Simulation summary

HISS predicts that the (11-20) surface of CsLaTe2 (R3m) (7.0 Å film) (remark: doubtful: it includes the strain energy of another functional's geometry) has a surface energy of 0.46 J/m2.

PET-OMat-S+D3(BJ) (machine-learned potential) predicts that the (110) surface of RbKAuAs (Ama2) (12.1 Å film) has a surface energy of 0.61 J/m2.

PET-MAD-S 1.6 (machine-learned potential) gives the orthorhombic Ba2 F6 Pb1 (100) surface (No. 71) (film thickness 8.6 Å) a surface energy of 0.46 J/m2.

vdW-DF-C09 gives the tetragonal Ni8 Sb1 (110) surface (No. 139) (film thickness 10.6 Å) (remark: doubtful: it includes the strain energy of another functional's geometry) a surface energy of 3.17 J/m2.

HSE06 hybrid DFT predicts that the (100) surface of Rh2Ge (Pnma) (8.1 Å film) (remark: doubtful: it includes the strain energy of another functional's geometry) has a surface energy of 1.93 J/m2.

PET-MAD-S 1.6 (machine-learned potential) gives the rhombohedral Ag1 Cl5 Na4 (112̄0) surface (No. 166) (film thickness 4.0 Å) a surface energy of 0.34 J/m2.

r2SCAN meta-GGA gives the cubic Bi1 Cu1 Zn1 (110) surface (No. 216) (film thickness 4.4 Å) a surface energy of 0.29 J/m2.

HSE06 hybrid DFT predicts that the tetragonal Al4 Ni3 Ti1 (100) surface (No. 139) (film thickness 3.9 Å) (remark: doubtful: it includes the strain energy of another functional's geometry) has a surface energy of 1.74 J/m2.

vdW-DF gives the monoclinic La2 O6 Pt1 Zn1 (010) surface (No. 14) (film thickness 11.4 Å) (remark: doubtful: it includes the strain energy of another functional's geometry) a surface energy of 1.40 J/m2.

DFT (PBEsol) predicts that the orthorhombic Co2 Ga1 Y2 (100) surface (No. 65) (film thickness 5.6 Å) has a surface energy of 1.64 J/m2.

MACE-MPA-0 (machine-learned potential) gives the monoclinic Cu2 Hf1 Se3 (110) surface (No. 12) (film thickness 7.5 Å) a surface energy of 0.45 J/m2.

r2SCAN+SOC predicts that the monoclinic Nb2 Ta2 Ti1 (110) surface (No. 12) (film thickness 4.3 Å) has a surface energy of 2.56 J/m2.